Q: What does r²SCAN give for Al-site Zn in the core of the 30° Al-core Shockley partial in aluminum arsenide AlAs in F-43m (Burgers vector 1/6⟨112⟩, line along ⟨110⟩, glide plane (111), core structure: glide set, with its core atoms paired along the line, one defect per 16.1 Å of line)?
A: The dNN(Zn), bulk, q = -1 is 2.45 Å and the Löwdin charge of Zn in the bulk, charge state -1 is 1.26 e.